{"formula": "gaseous InCl3(OMe2)⁺", "case": "doublet, cation of: trichloro(dimethyl ether)indium", "xc": "ωB97X-D3(BJ)", "largest Cl–In–O bond angle [degrees]": 108}